DFT results

DFT (PBEsol) predicts that tetragonal Na2KAsO4(100) surface (I-42m, no. 121) (5.7 Å film) has a VBM depth below vacuum of 5.87 eV.